Simulation summary

At the DFT-LDA level, wurtzite AlN doped with 27.1% Sc on the cation sites (zero pressure, one Al35Sc13N48 SQS) (remark: the same calculation in r2SCAN+rVV10 missed its lab check) shows a basal-plane high-frequency permittivity ε∞,11, 3 ∥ c of 5.20 and an ion-clamped dielectric constant parallel to c of 5.46. At the r2SCAN+rVV10 level, wurtzite GaN doped with 33.3% Y on the cation sites ((0001) film, +1% biaxial strain, one Ga32Y16N48 SQS) (remark: this method missed its lab check) shows a basal-plane high-frequency permittivity ε∞,11, 3 ∥ c of 6.07 and an ion-clamped dielectric constant parallel to c of 6.06. At the r2SCAN+rVV10 level, wurtzite AlN doped with 16.7% Sc on the cation sites ((0001) film, +1% biaxial strain, one Al40Sc8N48 SQS) (remark: this method missed its lab check) shows a basal-plane high-frequency permittivity ε∞,11, 3 ∥ c of 4.61 and an ion-clamped dielectric constant parallel to c of 4.83. At the GGA-PBEsol level, wurtzite AlN doped with 20.8% Sc on the cation sites (zero pressure, one Al38Sc10N48 SQS) (remark: the same calculation in r2SCAN+rVV10 missed its lab check) shows a basal-plane high-frequency permittivity ε∞,11, 3 ∥ c of 5.10 and an ion-clamped dielectric constant parallel to c of 5.36. According to GGA-PBEsol, B-substituted wurtzite AlN (8.33% of all cation sites) with substitution limited to every second c-plane cation layer (supercell of Al44B4N48, σij = 0 for all components) (remark: the same calculation in r2SCAN+rVV10 missed its lab check) has a basal-plane high-frequency permittivity ε∞,11, 3 ∥ c of 4.62 and an ion-clamped dielectric constant parallel to c of 4.84. According to HSE, wurtzite Ga0.75Sc0.25N with Al on 16.7% of the cation sites (stress-free, one quasi-random Ga28Sc12Al8N48 cell) (remark: the same calculation in r2SCAN+rVV10 missed its lab check) has a basal-plane high-frequency permittivity ε∞,11, 3 ∥ c of 5.14 and an ion-clamped dielectric constant parallel to c of 5.29. According to r²SCAN, GaN (wurtzite), Zn content 12.5% and Zr content 12.5% of cation sites (zero pressure, one Ga36Zn6Zr6N48 SQS) (remark: the same calculation in r2SCAN+rVV10 missed its lab check) has a basal-plane high-frequency permittivity ε∞,11, 3 ∥ c of 5.91 and an ion-clamped dielectric constant parallel to c of 6.14. According to GGA-PBEsol, GaN (wurtzite), Zn content 16.7% and Zr content 16.7% of cation sites ((0001) film, +2% biaxial strain, one Ga32Zn8Zr8N48 SQS) (remark: the same calculation in r2SCAN+rVV10 missed its lab check) has a basal-plane high-frequency permittivity ε∞,11, 3 ∥ c of 6.82 and an ion-clamped dielectric constant parallel to c of 6.98. According to r²SCAN, columnar-ordered Sc-substituted wurtzite AlN (Sc on 41.7% of cation sites, filled columns parallel to the c axis) (supercell of Al28Sc20N48, σij = 0 for all components) (remark: the same calculation in r2SCAN+rVV10 missed its lab check) has a basal-plane high-frequency permittivity ε∞,11, 3 ∥ c of 5.15 and an ion-clamped dielectric constant parallel to c of 5.38. According to r2SCAN+rVV10, AlN (wurtzite), Ca content 16.7% and Si content 16.7% of cation sites ((0001) film, -1% biaxial strain, one Al32Ca8Si8N48 SQS) (remark: this method missed its lab check) has a basal-plane high-frequency permittivity ε∞,11, 3 ∥ c of 4.47 and an ion-clamped dielectric constant parallel to c of 4.62. According to r²SCAN, ZnO (wurtzite), Li content 8.33% and Ga content 8.33% of cation sites (zero pressure, one Zn40Li4Ga4O48 SQS) (remark: the same calculation in r2SCAN+rVV10 missed its lab check) has a basal-plane high-frequency permittivity ε∞,11, 3 ∥ c of 4.15 and an ion-clamped dielectric constant parallel to c of 4.21. According to DFT-LDA, wurtzite GaN with Ca on 16.7% of the cation sites and Hf on 16.7% of the cation sites (stress-free, one quasi-random Ga32Ca8Hf8N48 cell) (remark: the same calculation in r2SCAN+rVV10 missed its lab check) has a basal-plane high-frequency permittivity ε∞,11, 3 ∥ c of 6.24 and an ion-clamped dielectric constant parallel to c of 6.38.